[HSE06] GeBiInSe₄, 2D slab: ionization potential = 6.0 eV
[PBE+D3] In3PAsSb in P3m1, (11-20) surface, 8.9 Å film: ionization potential = 4.7 eV
[r²SCAN] ordered Sn₀.₂₅Si₀.₇₅O₂ in C2, No. 5 (remark: doubtful): hole effective mass m_h* harmonically averaged over directions = 4.031 m₀
[PBE] ordered Ge₁.₅Si₁.₅N₄ in P-6, No. 174, neutral nitrogen vacancy (next to 2 Ge and 1 Si), calculated in a cell of 28 atoms (remark: doubtful): total spin moment m_s of the cell = 0.247 μB, largest atomic spin magnetic moment = 0.029 μB
[LDA] MgCdTe2 in P3m1, neutral Mg-on-Cd antisite, 36-atom cell: mean outward relaxation of the nearest neighbours around the defect = -0.020 Å, maximum host-atom displacement = 0.025 Å
[r2SCAN+rVV10] AlAs, (110) surface, 16.2-Å-thick slab (remark: doubtful: it includes the strain energy of another functional's geometry): specific surface energy = 1.0 J/m^2
[r²SCAN] ordered Ti₀.₅Zr₀.₅N in P4/mmm, No. 123, (110) surface, 6.6-Å-thick slab (remark: doubtful): density of states within about 0.2 eV of the Fermi energy = 0.433 states/eV per atom
[PBE] HgTe in P3₂21, No. 154, (10-10) surface, 6.8-Å-thick slab: EA = 4.1 eV [measured: HgTe (F-43m): electron affinity 5.5 eV]